According to r²SCAN, hafnium tungsten silicide (HfWSi) (P3m1) has a lowest zone-center optical phonon frequency (negative if imaginary) of 109.4 1/cm.